With r²SCAN, we obtain for an O atom (bonded to 2 In and 2 Zn; 2.74 Å from the defect) at interstitial H (charge -1; as H on metal; nearest metals In at 1.9 Å, In at 2.0 Å, In at 2.2 Å, Zn at 2.9 Å and In at 3.5 Å) in a-In–Ga–Zn–O with cation ratio In:Ga:Zn = 5:1:6 (remark: not checked against measurements; a learned potential made the glass; usually not the lowest form at this charge; includes a lasting rearrangement of the glass; without the cell's charged background, about 0.2 eV higher per unit of positive charge; with the core hole its sign may differ) an O 1s BE shift (initial state only) vs. mean O BE of the defect-free film of -0.21 eV and an initial-state contribution to the O 1s binding energy shift, referenced to the same atom with no defect present of 0.01 eV. Calculations on NH2 adsorbed on Br-precovered Mo(110) with 3.6 Br atoms per nm² (slab area 1.12 × 10⁻¹⁴ cm² per cell) with rev-vdW-DF2 yield a nearest surface Mo distance from adsorbate N of 2.17 Å and a N–H bond length in the adsorbate of 1.02 Å.